First-principles data

formula	symmetry	system	theory	remark	result
α-quartz SiO2	P3221	Au on Si's site, net spin 1 μB at charge 0 and 0 μB at charge -1	hybrid DFT (HSE06)	such values missed their lab check	emission width at 0 K (electron capture at charge 0) 0.58 eV
bare W(110)	-	HfCl4 adsorbed on a full inhibitor layer of hexafluoroacetylacetone (enol) (bound by Hhfac → C5HO2F6* + ½ H2; 2.0 per nm²), less one molecule per cell,, 1.48 nm² cell	r2SCAN+rVV10	-	shortest distance from the molecule's Cl to the surface's W 2.60 Å; shortest distance from the molecule's Hf to the surface's W 2.83 Å; height of the precursor's Hf above the undisturbed layer's top heavy atom -1.8 Å; net Bader charge of the adsorbed molecule -0.53 e
dissociation of adsorbed CH3N into adsorbed CH2N and H on the Ni/Si-terminated NiSi(111) surface	-	-	rev-vdW-DF2	this method missed its lab check	activation barrier from the adsorbed reactant 1.01 eV
tungsten-doped R3m InGaZnO4 with a dopant concentration of 1.4×10²¹ cm⁻³ (11.1% of the zinc sites)	-	crystal with Ga and Zn in separate layers, periodic array of neutral dopants, at the undoped r2SCAN lattice, site symmetry m, no spin-orbit coupling	DFT (r2SCAN)	not checked against measurements; one dopant per cell can't show mixed charge states	number of free electrons per dopant 2